Task: estimate the r2SCAN+SOC result for tetragonal MgAg2SiSe4 [I-42m, #121] (+1.5% uniaxial strain parallel to [001]).
Answer: volume 25 Å³ per atom

Task: estimate the r2SCAN result for tetragonal ZnCdO2 [P4/mmm, #123] (+1.2% uniaxial strain parallel to [001]).
Answer: volume 12 Å³ per atom

Task: estimate the PBEsol result for Y3RhAl3Ge2 [P-62m].
Answer: volume 19 Å³ per atom

Task: estimate the PBEsol result for trigonal Pb5CdS5Se [P3m1, #156] (-1% uniaxial strain parallel to [0001]).
Answer: volume 25 Å³ per atom

Q: What does HSE06 give for orthorhombic Ti2Ta [Cmcm, #63]?
A: The volume is 18 Å³ per atom.

Task: estimate the MACE-MPA-0 (machine-learned potential) result for Mo2Co3Ag [P-6m2].
Answer: volume 14 Å³ per atom

Task: estimate the HSE06 result for Zr4Au [I4/mmm].
Answer: volume 22 Å³ per atom

Q: What does r2SCAN give for orthorhombic KBeN [Cmce, #64]?
A: The volume is 14 Å³ per atom.